Simulation summary

ScInS₃ (No. 10); SevenNet-0+D3(BJ) (machine-learned potential); E_form: -1.06 eV atom⁻¹
In₂Al₄As₃Sb₃ (No. 156); hybrid DFT (HSE06); E_form: -0.34 eV atom⁻¹
CaLaGaSn (No. 38); r2SCAN+SOC (remark: doubtful: it includes the strain energy of another functional's geometry); E_form: -0.76 eV atom⁻¹
Fr2NiH4 (I4/mmm), on the lattice of Fr2PtH4; DFT (r2SCAN); calculated smallest direct gap: 1.265 eV